r2SCAN meta-GGA run on amorphous (In2O3)0.481(Ga2O3)0.37(ZnO)0.148 (remark: a learned potential made the glass) finished: static dielectric constant = 16.3